First-principles data

cubic KO₂Tl [Fd3̄m] by GGA-PBEsol → average volume per atom 28 Å^3/atom
orthorhombic GeO₈Sn₃ [Cmmm] by PET-MAD-S 1.6 (machine-learned potential) → average volume per atom 11 Å^3/atom
orthorhombic Al₃As₂P [Imm2], -1.5% uniaxial strain along [010] by GGA-PBEsol → average volume per atom 22 Å^3/atom
Mn2Co3Pt3 [P-4m2] by GGA-PBE → average volume per atom 13 Å^3/atom
stannite CdCu₂SiTe₄ by GGA-PBEsol (remark: doubtful) → average electron effective mass 0.05 m_0
orthorhombic Ni₂RuSi₈Ti [Cmmm], at 4 GPa by GGA-PBEsol → lattice constant a 6.945 Å, b lattice parameter 13.02 Å, unit-cell edge length c 3.643 Å, mass density 4.951 g cm⁻³, avg. NN distance rNN 2.341 Å, minimum first-shell distance around Ti 2.538 Å
monoclinic Mn₂Nb₂O₈V [C2/c] by PBE+U → largest local magnetic moment (spin contribution) 4.570 μB
wurtzite boron nitride, -1% biaxial strain in the (10-10) plane by GFN1-xTB (tight binding) → lowest Γ-point phonon frequency excluding acoustic modes (imaginary reported as negative) 456.0 cm⁻¹
monoclinic N₅Sc₄Y [C2/m], +2% biaxial strain in the (001) plane by r²SCAN → longest N bond length in the first coordination shell 2.396 Å, lattice strain perpendicular to the (001) planes -0.956 %
W2NbGeSi5 [I4mm] by RPBE (remark: doubtful: it includes the strain energy of another functional's geometry) → formation energy from the elements -0.3 eV per atom
HfTa2N3 [P-3m1] by GGA-PBEsol → mass density 14.95 g cm⁻³, avg. NN distance rNN 2.202 Å, lattice constant a 3.119 Å, unit-cell edge length c 7.677 Å, avg. NN distance at the Ta site (6 neighbors) 2.197 Å
S₅SeZr₃, free-standing 2D crystal by GGA-PBEsol → ionization energy 6.1 eV